Calculated properties

compound	symmetry	case	theory	remark	result
CdMnSi	P4/nmm	on the lattice of MgMnSi	DFT (PBEsol)	-	density of electronic states g(E) within roughly 0.2 eV on either side of the Fermi level 0.507 states/eV per atom; spin polarisation in the vicinity of the Fermi level -7.59 %; arithmetic mean of the Voigt and Reuss shear moduli 49.21 GPa; isotropic Young's modulus in the Voigt–Reuss–Hill (VRH) scheme 130.3 GPa; second-order elastic constant C11 189.4 GPa; second-order elastic constant C12 121.9 GPa
Ti2SnSe6	P-31m	at 2 GPa	rev-vdW-DF2	-	density of electronic states g(E) within roughly 0.2 eV on either side of the Fermi level 0.390 states/eV per atom
Hf3Ru3GeSi2	P-62m	-	DFT (PBEsol)	-	density of electronic states g(E) within roughly 0.2 eV on either side of the Fermi level 0.433 states/eV per atom; arithmetic mean of the Voigt and Reuss shear moduli 108.1 GPa; isotropic Young's modulus in the Voigt–Reuss–Hill (VRH) scheme 277.3 GPa; second-order elastic constant C11 356.7 GPa; second-order elastic constant C12 130.5 GPa; second-order elastic constant C13 160.5 GPa
LuGeTeO6	P312	-	WC	doubtful: the average over energy may be far from the value at the Fermi level itself, and can even change the other way	density of electronic states g(E) within roughly 0.2 eV on either side of the Fermi level 0.460 states/eV per atom